Relaxed structures from a DFT study of Mn on Al's site at the As core of the perfect 60° dislocation in AlAs (F-43m)

They can include metastable forms and reference structures, such as a clean host or a free molecule. Learned potentials proposed many of the starting structures, and made any amorphous part.

The defect in the dipole's cell (Al287As288Mn, charge +1, net moment 5 μB), relaxed in r2SCAN:
576
Lattice="18.933 -19.7561 -0.9002 22.6942 19.7561 0.4501 0 0 16.0645" pbc="T T T"
As 24.822 -0.434 -0.255
As 23.026 -3.707 -0.005
Al 18.357 -2.878 -0.024
Al 25.334 -2.866 -0.003
As 20.887 -6.995 0.147
Al 23.195 -6.171 0.126
As 16.126 -3.776 0.061
As 20.661 -16.877 0.205
Al 23.026 -16.031 0.201
As 23.201 -13.564 0.229
Al 25.557 -12.761 0.246
As 25.619 -10.271 0.219
Al 20.943 -9.458 0.211
As 27.973 -6.912 0.185
Al 16.289 -6.221 0.204
Al 30.312 -5.988 0.244
As 30.359 -3.423 0.155
Al 16.139 -16.066 0.263
As 16.294 -13.612 0.318
Al 18.596 -12.757 0.257
As 18.639 -10.298 0.256
Al 27.961 -9.43 0.257
As 14.044 -7.137 0.333
Al 11.678 -3.33 0.324
As 11.245 -0.923 0.296
Al 14.088 -9.554 0.355
Al 32.901 -2.763 0.448
As 11.785 -10.323 0.501
Al 9.45 -6.443 0.614
As 40.475 -0.442 0.607
Al 35.975 0.429 0.642
As 7.126 -7.093 0.72
As 9.432 -4.055 0.749
As 33.582 -0.366 0.704
As 36.525 2.848 0.779
Al 5.116 -2.858 0.856
Al 32.188 3.936 0.948
Al 34.489 7.022 0.894
As 5.607 -0.417 1.035
Al 1.21 0.447 1.047
As 32.169 6.335 1.001
Al 7.95 0.426 1.089
As 8.819 2.777 1.145
As 29.925 3.107 1.065
Al 29.836 10.252 1.098
As 11.312 6.055 1.242
Al 27.577 7.066 1.173
As 27.534 9.487 1.196
Al 11.341 3.532 1.311
As 25.322 6.18 1.298
Al 13.662 6.948 1.316
As 20.678 9.444 1.331
As 13.672 9.465 1.25
Al 16.022 10.28 1.315
Al 22.984 10.283 1.297
As 23.037 12.742 1.325
As 16.089 12.766 1.314
Al 25.34 13.597 1.277
Al 25.455 3.736 1.36
As 18.407 6.151 1.379
Al 20.718 6.981 1.363
Al 18.449 13.567 1.35
As 18.655 16.032 1.409
As 25.501 16.055 1.353
Al 21.03 16.88 1.411
As 16.239 2.837 1.464
As 23.213 2.855 1.466
Al 18.552 3.685 1.473
As 14.45 -0.537 1.677
As 21.36 -0.441 1.738
As 28.264 -0.368 1.736
Al 16.685 0.383 1.671
Al 23.622 0.42 1.715
As 19.525 -3.717 2.014
As 26.622 -3.652 2.048
Al 14.987 -2.927 2.043
Al 21.804 -2.879 1.976
Al 30.256 0.912 2.006
As 24.404 -6.974 2.15
Al 19.712 -6.173 2.149
Al 28.967 -2.763 2.097
Al 19.55 -16.039 2.224
Al 22.052 -12.741 2.24
As 22.109 -10.273 2.223
Al 24.437 -9.451 2.22
As 17.433 -7.024 2.222
Al 26.73 -6.131 2.173
As 17.222 -16.911 2.26
As 19.727 -13.58 2.261
Al 15.198 -12.763 2.342
As 29.121 -10.303 2.285
Al 17.498 -9.475 2.271
As 31.483 -6.881 2.28
As 12.868 -4.027 2.285
As 15.214 -10.326 2.369
Al 12.912 -6.423 2.374
Al 33.867 -6.134 2.417
Al 10.63 -9.567 2.535
As 34.035 -3.654 2.465
Al 36.472 -2.87 2.523
As 10.613 -7.163 2.594
As 37.03 -0.446 2.641
Al 39.404 0.415 2.626
Al 6.028 -6.25 2.744
As 6.063 -3.815 2.84
Al 8.351 -3.144 2.752
As 11.127 -0.797 2.84
Al 32.66 0.691 2.751
Al 35.521 3.775 2.807
As 33.228 3.059 2.93
As 35.594 6.201 2.885
Al 31.029 7.092 3.031
As 8.744 -0.728 3.052
As 2.281 -0.412 3.057
Al 4.643 0.463 3.089
As 5.231 2.884 3.112
Al 7.654 3.661 3.146
Al 28.774 3.897 3.102
As 30.994 9.5 3.088
As 7.78 6.144 3.166
As 28.737 6.306 3.164
Al 10.152 6.934 3.242
Al 12.51 10.345 3.241
Al 26.404 10.299 3.22
As 12.605 2.847 3.339
As 14.887 6.15 3.342
Al 24.17 7.002 3.312
As 17.196 9.454 3.33
As 24.12 9.452 3.297
Al 19.526 10.272 3.34
As 26.422 12.736 3.27
Al 21.922 13.577 3.345
As 26.606 2.902 3.371
Al 14.963 3.664 3.427
As 21.887 6.157 3.374
Al 17.218 6.978 3.374
As 19.593 12.739 3.356
As 22.127 16.036 3.411
Al 24.46 16.912 3.389
As 19.764 2.858 3.499
Al 22.045 3.702 3.462
As 17.892 -0.441 3.727
Mn 13.23 0.431 3.658
Al 20.159 0.413 3.712
Al 27.046 0.492 3.699
As 24.821 -0.434 3.762
As 23.025 -3.706 4.013
Al 18.341 -2.874 4.003
Al 25.333 -2.866 4.015
Al 23.195 -6.17 4.144
As 16.1 -3.751 4.098
Al 11.61 -3.067 4.106
As 20.664 -16.876 4.225
Al 23.032 -16.033 4.228
As 23.204 -13.566 4.249
As 25.621 -10.272 4.239
Al 20.944 -9.457 4.23
As 20.887 -6.994 4.166
As 27.973 -6.911 4.204
Al 16.279 -6.197 4.226
As 30.359 -3.422 4.172
Al 16.139 -16.064 4.282
As 16.295 -13.61 4.338
Al 18.597 -12.756 4.276
Al 25.56 -12.762 4.271
As 18.64 -10.297 4.275
Al 27.962 -9.428 4.278
Al 30.312 -5.987 4.262
Al 14.082 -9.525 4.398
As 14.032 -7.101 4.404
As 11.786 -10.316 4.523
Al 32.901 -2.762 4.466
Al 9.472 -6.354 4.609
As 40.48 -0.443 4.627
As 7.153 -7.048 4.727
As 9.447 -3.941 4.707
As 33.58 -0.365 4.722
Al 35.974 0.43 4.661
As 36.525 2.849 4.798
Al 5.161 -2.847 4.89
Al 34.49 7.028 4.913
Al 32.188 3.94 4.965
As 32.17 6.339 5.018
As 5.77 -0.423 5.072
Al 1.217 0.446 5.075
Al 8.187 0.423 5.124
As 29.926 3.11 5.082
Al 29.85 10.287 5.114
As 8.862 2.81 5.155
Al 27.584 7.081 5.19
As 27.548 9.506 5.211
Al 11.373 3.558 5.314
As 11.321 6.076 5.285
As 25.329 6.188 5.314
Al 13.67 6.958 5.331
As 20.682 9.447 5.347
As 13.676 9.473 5.268
Al 16.025 10.285 5.331
Al 22.989 10.287 5.314
As 23.047 12.747 5.343
As 16.092 12.77 5.331
Al 25.351 13.604 5.298
Al 25.458 3.742 5.377
As 18.41 6.155 5.392
Al 20.72 6.984 5.379
Al 18.452 13.569 5.368
As 18.658 16.033 5.427
As 25.535 16.062 5.38
Al 21.034 16.88 5.431
As 16.24 2.844 5.46
As 23.216 2.86 5.482
Al 18.552 3.687 5.482
As 14.437 -0.565 5.67
Al 16.655 0.39 5.69
Al 23.623 0.424 5.732
As 21.361 -0.437 5.756
As 28.263 -0.367 5.753
As 19.521 -3.714 6.032
Al 21.801 -2.875 5.993
Al 30.253 0.916 6.024
As 26.622 -3.651 6.065
Al 14.926 -2.929 6.095
Al 28.967 -2.762 6.114
Al 19.552 -16.039 6.242
As 22.111 -10.274 6.24
Al 24.439 -9.453 6.239
As 17.429 -7.016 6.237
As 24.405 -6.975 6.167
Al 19.71 -6.17 6.166
Al 26.731 -6.131 6.191
As 12.683 -3.774 6.245
As 17.224 -16.912 6.277
As 19.729 -13.58 6.278
Al 22.055 -12.742 6.258
As 29.122 -10.3 6.309
Al 17.498 -9.466 6.286
As 31.484 -6.881 6.297
Al 15.197 -12.759 6.36
As 15.217 -10.323 6.39
Al 12.843 -6.219 6.367
Al 33.868 -6.134 6.434
Al 10.631 -9.525 6.541
As 34.036 -3.654 6.481
Al 36.474 -2.869 6.54
As 10.598 -7.113 6.598
Al 39.407 0.415 6.644
As 37.032 -0.446 6.659
Al 6.059 -6.214 6.763
Al 8.466 -3.082 6.788
Al 32.657 0.693 6.768
Al 35.521 3.777 6.824
As 6.156 -3.774 6.864
As 33.228 3.061 6.946
As 35.594 6.204 6.902
Al 31.033 7.108 7.045
As 9.093 -0.718 7.064
As 2.323 -0.413 7.063
Al 4.707 0.441 7.101
As 5.248 2.873 7.128
Al 28.776 3.905 7.118
As 30.999 9.519 7.102
Al 7.675 3.644 7.173
As 7.788 6.133 7.186
As 28.742 6.315 7.18
Al 26.416 10.315 7.235
As 12.676 2.75 7.342
Al 10.153 6.939 7.273
Al 24.175 7.01 7.327
As 17.196 9.452 7.346
As 24.13 9.461 7.313
Al 12.511 10.345 7.26
As 26.45 12.755 7.286
As 26.608 2.907 7.387
Al 15.002 3.66 7.436
As 14.888 6.144 7.357
As 21.891 6.162 7.389
Al 17.22 6.976 7.389
Al 19.527 10.272 7.356
As 19.597 12.739 7.372
Al 21.926 13.578 7.362
As 22.138 16.037 7.427
Al 24.474 16.914 7.405
As 19.764 2.861 7.513
Al 22.046 3.705 7.477
Al 13.211 0.295 7.562
As 17.889 -0.436 7.737
Al 20.158 0.416 7.728
Al 27.046 0.495 7.716
As 24.821 -0.43 7.779
As 23.025 -3.704 8.028
Al 18.325 -2.871 8.011
Al 25.333 -2.862 8.031
As 16.083 -3.76 8.114
As 20.671 -16.879 8.239
Al 23.041 -16.041 8.24
Al 20.944 -9.454 8.244
As 20.887 -6.992 8.181
As 27.973 -6.912 8.222
Al 16.267 -6.2 8.244
Al 23.195 -6.167 8.159
As 30.358 -3.423 8.188
Al 16.138 -16.065 8.295
As 23.207 -13.572 8.264
Al 18.596 -12.752 8.29
Al 25.564 -12.773 8.288
As 18.64 -10.294 8.289
As 25.623 -10.279 8.256
Al 27.962 -9.431 8.299
Al 30.311 -5.989 8.279
As 16.296 -13.612 8.35
Al 14.064 -9.479 8.386
As 13.994 -7.042 8.363
Al 11.64 -3.023 8.361
As 11.168 -0.635 8.398
As 11.779 -10.297 8.529
Al 32.899 -2.763 8.481
Al 9.458 -6.365 8.638
As 40.496 -0.444 8.638
As 33.578 -0.366 8.736
Al 35.969 0.43 8.674
As 7.142 -7.058 8.752
As 9.459 -3.975 8.761
As 36.524 2.848 8.812
Al 5.182 -2.843 8.904
Al 34.489 7.043 8.924
Al 32.189 3.946 8.98
As 32.171 6.347 9.031
As 5.804 -0.436 9.1
Al 8.26 0.337 9.098
Al 1.242 0.44 9.079
As 29.927 3.114 9.097
Al 29.846 10.283 9.132
As 8.874 2.761 9.173
Al 27.582 7.079 9.206
As 27.545 9.503 9.228
Al 11.372 3.481 9.314
As 11.335 6.023 9.286
As 25.328 6.188 9.33
Al 13.668 6.944 9.346
As 13.675 9.462 9.284
Al 16.024 10.28 9.347
Al 22.992 10.289 9.329
As 16.092 12.766 9.347
Al 25.359 13.607 9.312
Al 25.456 3.742 9.393
As 18.413 6.158 9.409
Al 20.723 6.987 9.395
As 20.685 9.449 9.363
As 23.054 12.748 9.358
Al 18.452 13.567 9.383
As 18.661 16.032 9.442
As 25.553 16.062 9.392
Al 21.039 16.88 9.444
As 16.252 2.851 9.483
As 23.214 2.86 9.498
Al 18.563 3.692 9.501
As 14.428 -0.511 9.675
Al 16.676 0.403 9.707
Al 23.621 0.424 9.749
As 21.357 -0.436 9.773
As 28.266 -0.365 9.767
As 19.515 -3.713 10.039
Al 21.797 -2.876 10.005
Al 30.256 0.919 10.038
As 26.623 -3.649 10.079
Al 14.927 -2.917 10.104
Al 28.968 -2.761 10.129
Al 19.551 -16.039 10.249
As 17.425 -7.019 10.25
As 24.405 -6.974 10.18
Al 19.706 -6.169 10.178
Al 26.73 -6.128 10.206
As 17.223 -16.914 10.288
As 19.728 -13.58 10.288
Al 22.052 -12.74 10.267
As 22.11 -10.273 10.252
As 29.124 -10.324 10.32
Al 17.495 -9.469 10.299
Al 24.438 -9.452 10.25
As 31.483 -6.887 10.313
Al 15.194 -12.751 10.362
As 15.208 -10.311 10.374
Al 12.867 -6.286 10.407
Al 33.866 -6.138 10.449
As 12.744 -3.868 10.361
As 34.033 -3.656 10.495
Al 10.629 -9.536 10.561
As 10.601 -7.13 10.62
Al 36.47 -2.871 10.551
Al 39.401 0.414 10.646
As 37.028 -0.447 10.668
Al 6.052 -6.22 10.785
Al 8.453 -3.098 10.822
Al 32.659 0.695 10.782
Al 35.521 3.78 10.836
As 6.143 -3.783 10.893
As 35.593 6.208 10.911
As 33.229 3.063 10.959
As 2.329 -0.415 11.081
Al 4.72 0.432 11.106
As 5.251 2.866 11.144
Al 28.776 3.903 11.134
Al 31.032 7.103 11.061
As 30.997 9.512 11.119
As 9.042 -0.73 11.175
Al 7.683 3.616 11.182
As 7.792 6.111 11.2
As 28.74 6.311 11.196
Al 10.162 6.904 11.275
Al 24.173 7.008 11.344
As 24.127 9.459 11.329
Al 12.509 10.336 11.274
Al 26.412 10.311 11.252
As 26.444 12.751 11.305
As 12.665 2.739 11.37
As 26.607 2.906 11.403
As 14.885 6.134 11.375
As 21.889 6.16 11.406
Al 17.217 6.97 11.406
As 17.194 9.448 11.362
Al 19.525 10.27 11.372
As 19.596 12.737 11.387
Al 21.927 13.577 11.375
As 22.142 16.036 11.44
Al 24.481 16.913 11.414
As 19.764 2.86 11.533
Al 14.998 3.649 11.457
Al 22.046 3.704 11.495
Al 13.155 0.291 11.583
Al 20.154 0.415 11.747
Al 27.048 0.494 11.73
As 17.88 -0.44 11.76
As 24.824 -0.431 11.793
As 23.026 -3.705 12.039
Al 18.338 -2.874 12.029
Al 25.334 -2.864 12.045
As 16.095 -3.748 12.125
As 20.664 -16.877 12.249
Al 23.032 -16.031 12.242
As 20.887 -6.994 12.191
As 27.973 -6.914 12.233
Al 23.194 -6.169 12.172
As 30.359 -3.423 12.203
Al 16.138 -16.065 12.305
As 23.202 -13.565 12.274
Al 18.596 -12.758 12.303
Al 25.56 -12.768 12.291
As 18.64 -10.3 12.299
As 25.621 -10.277 12.266
Al 20.943 -9.457 12.256
Al 27.961 -9.432 12.303
Al 16.274 -6.199 12.258
Al 30.311 -5.99 12.293
As 16.294 -13.611 12.355
Al 14.08 -9.527 12.403
As 14.027 -7.104 12.383
Al 11.634 -3.06 12.396
As 11.783 -10.314 12.545
Al 32.901 -2.763 12.496
As 11.146 -0.681 12.459
As 40.473 -0.444 12.644
Al 9.458 -6.39 12.66
Al 35.973 0.43 12.688
As 7.14 -7.071 12.769
As 9.452 -4.001 12.792
As 33.58 -0.365 12.751
As 36.524 2.849 12.825
Al 5.166 -2.849 12.925
Al 34.489 7.03 12.94
Al 32.189 3.939 12.995
As 32.17 6.339 13.047
As 5.77 -0.436 13.143
Al 1.206 0.447 13.072
As 29.926 3.107 13.112
Al 29.843 10.272 13.148
Al 8.223 0.331 13.19
As 8.86 2.749 13.211
Al 27.58 7.074 13.222
As 27.541 9.497 13.244
Al 11.359 3.462 13.343
As 11.331 6.009 13.307
As 25.326 6.185 13.346
As 13.672 9.456 13.3
Al 22.987 10.285 13.345
Al 25.351 13.601 13.328
Al 25.456 3.74 13.409
As 18.407 6.15 13.427
Al 13.664 6.936 13.363
Al 20.718 6.982 13.411
As 20.68 9.445 13.379
Al 16.021 10.276 13.363
As 23.046 12.745 13.374
As 16.088 12.763 13.362
Al 18.448 13.565 13.397
As 25.54 16.057 13.411
As 16.242 2.839 13.506
As 23.214 2.859 13.515
Al 18.557 3.684 13.521
As 18.654 16.03 13.454
Al 21.028 16.878 13.451
As 14.39 -0.523 13.704
Al 16.658 0.388 13.731
As 21.365 -0.439 13.784
As 28.264 -0.368 13.784
Al 23.626 0.423 13.762
Al 21.808 -2.878 14.02
As 19.53 -3.719 14.052
As 26.622 -3.652 14.095
Al 14.947 -2.925 14.128
Al 28.967 -2.763 14.144
Al 30.255 0.913 14.054
As 24.403 -6.975 14.195
Al 19.714 -6.175 14.193
Al 26.73 -6.132 14.219
As 17.221 -16.91 14.304
Al 19.549 -16.04 14.266
As 19.726 -13.581 14.306
Al 22.051 -12.741 14.284
As 22.108 -10.273 14.268
As 29.12 -10.308 14.328
Al 17.501 -9.479 14.312
Al 24.437 -9.452 14.264
As 17.436 -7.029 14.258
As 31.483 -6.884 14.327
As 12.788 -3.95 14.334
Al 15.2 -12.772 14.38
As 15.22 -10.339 14.395
Al 12.885 -6.362 14.41
Al 33.866 -6.136 14.464
As 34.035 -3.655 14.512
Al 10.631 -9.562 14.578
As 10.603 -7.158 14.638
Al 36.472 -2.87 14.568
As 37.03 -0.446 14.686
Al 39.405 0.416 14.667
Al 6.045 -6.237 14.799
Al 8.439 -3.144 14.847
Al 32.66 0.691 14.799
As 6.126 -3.798 14.911
Al 35.521 3.774 14.853
As 35.594 6.2 14.929
As 33.228 3.059 14.976
As 2.255 -0.412 15.081
Al 4.605 0.466 15.079
Al 28.775 3.896 15.149
Al 31.03 7.092 15.077
As 30.995 9.499 15.134
As 5.228 2.881 15.152
Al 7.658 3.649 15.191
As 7.78 6.135 15.208
As 28.738 6.304 15.211
As 8.975 -0.764 15.306
Al 10.15 6.928 15.277
As 24.123 9.455 15.345
Al 12.509 10.341 15.287
Al 26.408 10.304 15.268
As 26.436 12.744 15.321
As 12.646 2.732 15.42
As 26.606 2.902 15.419
As 14.878 6.129 15.394
As 21.887 6.158 15.422
Al 17.213 6.966 15.424
Al 24.171 7.004 15.36
As 17.19 9.443 15.378
Al 19.521 10.266 15.388
As 19.588 12.733 15.402
Al 21.917 13.573 15.39
Al 24.447 16.91 15.42
Al 14.995 3.644 15.486
Al 22.044 3.702 15.511
As 22.117 16.033 15.453
As 19.763 2.858 15.551
Al 13.285 0.334 15.705
Al 27.046 0.491 15.747
As 17.899 -0.445 15.764
Al 20.165 0.414 15.755
